DFT results

crystal  symmetry  system  theory  remark  result
BaSnBi2  -  (001)-oriented film, around 9 Å in thickness, indices relative to the ordered structure's axes, outermost Bi exchanged for P  r²SCAN  doubtful: the cells may differ in a second way, such as a distortion that only some of them made, so their differences needn't come from the stated change  average DOS within approximately ±0.2 eV of the Fermi level 0.534 states/eV per atom
Hf2CSb  P63/mmc  (11-20) surface, 5.1 Å film  HSE06  -  average DOS within approximately ±0.2 eV of the Fermi level 0.338 states/eV per atom
MnFe2Ge  -  (110) film, about 8 Å thick  r²SCAN  -  average DOS within approximately ±0.2 eV of the Fermi level 0.581 states/eV per atom; spin polarization around the Fermi energy -27.52 %; largest atomic spin magnetic moment 3.522 μ_B
TiTe2  P63mc  -  HSE06+D3(BJ)  -  average DOS within approximately ±0.2 eV of the Fermi level 0.314 states/eV per atom